We ran OFR2 on monoclinic CsRb$_3$Tl$_2$In$_2$Te$_4$ (Pm, No. 6) and found that its E$_{form}$ is -0.66 eV per atom.